First-principles data

r²SCAN run on LiCaFeO3 in C2 finished: largest spin moment on one atom = 4.024 μB
HSE06+BSE run on krypton (Kr) in Fm-3m, cubic, ε_biax = +3% in the (111) plane, all other strains zero finished: binding energy of the lowest direct exciton = 2.118 eV, energy of the lowest bright exciton = 6.492 eV, refractive index at 589 nm with excitons = 1.460 [expt.: Kr (solid, Fm-3m): exciton binding energy = 1.53 eV (depends on the exciton model applied); unstrained Kr (solid, Fm-3m): refractive index = 1.346 (at 546.1 nm, solid at the triple point)]
PET-OMAD-S (machine-learned potential) run on In4AlP2Sb3 in C2 finished: bulk modulus = 52 GPa
r2SCAN-L run on intermetallic V2Mn3Al in P4/mmm, tetragonal (remark: doubtful) finished: net moment = 0.57 μB per atom
DD-PBE0 run on Ca2MgSi2S7 in P-421m finished: theoretical band gap = 4.61 eV
PBEsol run on intermetallic Fe2In3 in P-3m1, trigonal, +1% biaxial strain parallel to (0001) finished: volume = 18.5 Å³ per atom
HSE06 run on La4SnSbTe2 in P2/m, on the lattice of La4SnAsTe2 finished: elastic Debye temperature = 233.7 K
MACE-MPA-0 (machine-learned potential) run on PdNi6Sn4 in P3m1 finished: energy of formation = -0.18 eV per atom